Calculated properties

formula  space group  system  theory  remark  calculated VBM–CBM gap [eV]
Pb₃Sn₂O₇  Cmcm, #63  -  PBE0@PBE  -  4.0
MgInAlO₄  Imma, #74  +2% strain along [001], no Poisson relaxation  HSE06@PBE  -  4.2
GeScSbSe₄  I-4m2, #119  uniaxial strain ε = -1.2% along [001]  PBEsol  doubtful: the gap is so narrow that the bands may be crossed or inverted  0.0
Ta₂Pt₃SSe₉  P3m1, #156  -  rVV10  -  0.0